Simulation summary

Calculations on ordered NaIn₀.₅Ga₀.₅F₃ (R3) with r2SCAN yield a valence-band separation Ev1 − Ev2 of 2.87 eV.